Crystal  Symmetry  Theory  Remark  Total-energy difference E − E_Cmce [meV/atom]
iron disilicide  #139  optB88-vdW  doubtful: it includes the strain energy of another functional's geometry  317.3
bromine  #139  PET-OMat-S (machine-learned potential)  doubtful: it includes the strain energy of another functional's geometry  198.1